rev-vdW-DF2 run on reaction Cu(acac)* + H* → Cu* + Hacac* on Al-terminated θ-CuAl2(001), Hacac: acetylacetone (enol), acac: acetylacetonate finished: Cu–O distance in the transition state, breaking bond = 2.64 Å, O···H distance in the TS geometry (bond making) = 1.27 Å, magnitude of the TS imaginary frequency with the slab atoms held fixed = 1247 cm⁻¹, net Bader charge of the adsorbate at the transition state = -3.19 e, zero-point vibrational energy correction to the forward reaction barrier = -0.05 eV
rev-vdW-DF2 run on splitting of surface-bound CuO into adsorbed copper and oxygen atoms on Cu(111) (remark: the saddle has no imaginary mode on a rigid slab) finished: Cu–O distance in the transition state, breaking bond = 2.56 Å, net Bader charge of the adsorbate at the transition state = -0.81 e, zero-point vibrational energy correction to the forward reaction barrier = 0.00 eV